First-principles data

Q: What does r2SCAN meta-GGA give for V$_{3}$W$_{2}$Si$_{3}$ in Ibam, orthorhombic?
A: The single-crystal elastic constant C44 is 118 GPa, the single-crystal elastic constant C55 is 137 GPa and the single-crystal elastic constant C66 is 163 GPa.

Task: estimate the r2SCAN meta-GGA result for FePt4Au in P4/mmm.
Answer: number of electrons in occupied 3d states per Fe atom 6.5, occupied Fe 3d band center relative to the Fermi level -3.58 eV, number of electrons in occupied 5d states per Pt atom 9.0, occupied Pt 5d band center relative to the Fermi level -3.18 eV, number of electrons in occupied 5d states per Au atom 9.7 and occupied Au 5d band center relative to the Fermi level -4.32 eV

Q: What does r2SCAN+rVV10 give for C4H10N8NiS2 in C2/c?
A: The number of electrons in occupied 3d states per Ni atom is 8.5, the nickel 3d band centre (filled states only, valence band top at zero) is -1.21 eV, the number of electrons in occupied 2p states per C atom is 1.7, the carbon 2p band centre (filled states only, valence band top at zero) is -6.90 eV, the number of electrons in occupied 2p states per N atom is 3.8 and the nitrogen 2p band centre (filled states only, valence band top at zero) is -6.03 eV.

Q: What does r2SCAN+rVV10 give for ordered Pa$_{3}$PTe$_{1.5}$S$_{0.5}$ in C2/m, monoclinic?
A: The volume is 24.8 Å³/atom.

Task: estimate the r2SCAN+rVV10 result for AuIn2Te in R-3m.
Answer: mean net atomic charge of Au from Bader analysis -0.81 e, mean net atomic charge of In from Bader analysis 0.73 e and mean net atomic charge of Te from Bader analysis -0.65 e

Task: estimate the r2SCAN meta-GGA result for AlIrO4 in Cmmm.
Answer: single-crystal elastic constant C11 644 GPa, single-crystal elastic constant C12 40.7 GPa, single-crystal elastic constant C13 99.4 GPa, single-crystal elastic constant C22 401 GPa, single-crystal elastic constant C23 213 GPa and single-crystal elastic constant C33 541 GPa

Q: What does r2SCAN meta-GGA give for Y$_{2}$ZrNi$_{2}$ in Immm, orthorhombic?
A: The average QTAIM atomic volume of Y is 17.6 Å³, the average QTAIM atomic volume of Zr is 22.5 Å³ and the average QTAIM atomic volume of Ni is 23.6 Å³.

Q: What does r2SCAN meta-GGA give for Sr$_{8}$GaAl$_{2}$ in C2/m, monoclinic?
A: The Al NQCC (absolute value) is 5.10 MHz and the maximum aluminum nuclear quadrupole resonance (NQR) frequency is 1.41 MHz.

Task: estimate the r2SCAN meta-GGA result for Pd2Cu5Al in Pbam.
Answer: reflectance at 450 nm 55 %, reflectance at 550 nm 62 %, reflectance at 633 nm 69 % and reflectance at 650 nm 70 %

Q: What does r2SCAN meta-GGA give for TiRhAu in Cmcm, orthorhombic?
A: The average QTAIM atomic volume of Ti is 9.8 Å³, the average QTAIM atomic volume of Rh is 16.4 Å³ and the average QTAIM atomic volume of Au is 20.9 Å³.

Task: estimate the r2SCAN meta-GGA result for Sc8Ni2Pt in C2/m.
Answer: calculated band gap including spin-orbit coupling 0.00 eV

Task: estimate the r2SCAN meta-GGA result for MnPd$_{6}$Ga$_{2}$ in C2/m, monoclinic.
Answer: number of electrons in occupied 3d states per Mn atom 5.4, occupied Mn 3d band center relative to the Fermi level -3.32 eV, number of electrons in occupied 4d states per Pd atom 9.3, occupied Pd 4d band center relative to the Fermi level -3.06 eV, number of electrons in occupied 4s states per Ga atom 1.2 and occupied Ga 4s band center relative to the Fermi level -7.12 eV

Q: What does r2SCAN meta-GGA give for CaPt$_{5}$P in P4/mmm, tetragonal?
A: The interband imaginary permittivity ε″ at 0.5 eV is 23, the interband imaginary permittivity ε″ at 0.75 eV is 23, the interband imaginary permittivity ε″ at 1 eV is 25, the interband imaginary permittivity ε″ at 1.25 eV is 28, the interband imaginary permittivity ε″ at 1.5 eV is 30 and the interband imaginary permittivity ε″ at 2 eV is 25.

Task: estimate the r2SCAN+U+rVV10 result for Co(OH)2 in C2/m.
Answer: CB effective mass m$_{n}$* within the layers 0.64 m₀, electron DOS effective mass 0.57 m₀, effective conduction band density of states (300 K) 1.1e+19 cm⁻³, CB1–CB2 separation within the CBM spin channel 0.12 eV, hole effective mass m$_{h}$* 2.0 m₀ and in-plane hole mass 1.3 m₀

Task: estimate the r2SCAN+rVV10 result for BaZnAs$_{2}$ in I4/mmm, tetragonal.
Answer: number of electrons in occupied 4p states per As atom 4.3 and occupied As 4p band center relative to the Fermi level -2.36 eV

Task: estimate the r2SCAN meta-GGA result for PdPt$_{7}$Bi$_{2}$As$_{2}$ in I4/mmm, tetragonal.
Answer: calculated band gap including spin-orbit coupling 0.00 eV

Q: What does r2SCAN+U give for MgNiCo$_{3}$O$_{8}$ in R$\bar{3}$m, rhombohedral?
A: The average QTAIM atomic volume of Mg is 4.8 Å³, the average QTAIM atomic volume of Ni is 8.5 Å³, the average QTAIM atomic volume of Co is 6.8 Å³ and the average QTAIM atomic volume of O is 12.9 Å³.

Task: estimate the r2SCAN meta-GGA result for Cu$_{3}$Rh$_{3}$Se$_{8}$ in R$\bar{3}$m, rhombohedral.
Answer: color coordinate L* 72, a* coordinate in CIELAB color space 0.00, CIE b* -6 and CIELAB chroma 6

Task: estimate the r2SCAN meta-GGA result for NbCrPd14 in P4/mmm.
Answer: net magnetic moment μ 0.00 Bohr magnetons per atom

Task: estimate the r2SCAN+rVV10 result for Cs$_{3}$YSc$_{2}$Te$_{6}$ in C2/m, monoclinic.
Answer: electron effective mass 0.58 m₀

Task: estimate the r2SCAN meta-GGA result for Ba4Ge5Si2 in P2/m.
Answer: number of electrons in occupied 5p states per Ba atom 6.0, occupied Ba 5p band center relative to the Fermi level -13.87 eV, number of electrons in occupied 4s states per Ge atom 1.6, occupied Ge 4s band center relative to the Fermi level -8.20 eV, number of electrons in occupied 4p states per Ge atom 3.2 and occupied Ge 4p band center relative to the Fermi level -2.46 eV

Task: estimate the r2SCAN+rVV10 shifted to the HSE06 gap result for zinc indium telluride in I$\bar{4}$2m, tetragonal.
Answer: n$_{o}$(589 nm) 3.38 and refractive index n in the crystallographic c direction at λ = 589 nm 3.58

Task: estimate the r2SCAN meta-GGA result for ZrTa$_{3}$N$_{6}$ in P2$_{1}$/m, monoclinic.
Answer: Fermi-level DOS including spin-orbit effects 0.17 per eV per atom and SOC-corrected cohesive energy 7.06 eV/atom

Task: estimate the r2SCAN meta-GGA result for Co3Sn2Se2 in R-3m.
Answer: logarithmic derivative of the magnetic moment with respect to volume 1.19 and incompressibility K 102 GPa